Simulation summary

[PET-OMat-S (machine-learned potential)] HfIrRuSc [Imm2, no. 44]: cell volume per atom = 16.9 Å^3/atom